According to r2SCAN meta-GGA, trigonal Zn₃Hg₃S₄Te₂ in P3m1 has a lattice parameter a of 4.118 Å, a unit-cell parameter c of 20.91 Å, a density ρ of 6.388 g/cc and an average nearest-neighbour interatomic distance of 2.491 Å.
According to r2SCAN meta-GGA, tetragonal MgHfPtZn in P4₂/mmc (+2.4% biaxial strain in the (001) plane) has a lattice parameter a of 4.663 Å, a unit-cell parameter c of 6.322 Å, a density ρ of 11.19 g/cc, an average nearest-neighbour interatomic distance of 2.817 Å, a minimum distance from Zn to its nearest neighbors of 2.817 Å and a distance from zinc to the furthest atom in its first coordination sphere of 2.817 Å.